Calculated properties

crystal & symmetry & theory & transverse speed of sound in a polycrystal [km/s] & elastic Debye temperature [K] \\
\hline
MoPd$_{3}$Se$_{8}$ & R$\bar{3}$ & SevenNet-l3i5 (machine-learned potential) & 1.468 & 181.7 \\
Mg$_{2}$Cd$_{8}$S$_{6}$Te$_{3}$Se & Pm & PET-OMAD-S (machine-learned potential) & 1.776 & 197.4 \\
Nb$_{2}$Pt$_{2}$Ag$_{3}$Pd$_{5}$ & Cm & r2SCAN & 2.369 & 315.0 \\
BaCaZnP$_{2}$ & Cmc2$_{1}$ & PBEsol & 2.812 & 322.0 \\